Calculated properties

We ran a fit to the RPA's screening (on r2SCAN's bands) on LiPtRhO4 [P21/m, no. 11] and found that its inverse screening length is 1.38 Å⁻¹.